Calculated properties

## tetragonal MoPd4Pt4 (space group I4/mmm)
DFT-r2SCAN results
plasma frequency: 4.54 eV
rms Fermi velocity: 3.35 ×10⁵ m/s
resistivity times mean free path: 9.46 ×10⁻¹⁶ Ω m²
lowest plasma frequency: 4.18 eV
highest plasma frequency: 4.70 eV
resistivity times mean free path along best axis: 8.93 ×10⁻¹⁶ Ω m²

## orthorhombic YPtIn4 (space group Cmcm)
DFT-r2SCAN results
electrons per atom (filled shells, In 5p): 2.1
band centre from the Fermi level (filled shells, In 5p): -3.57 eV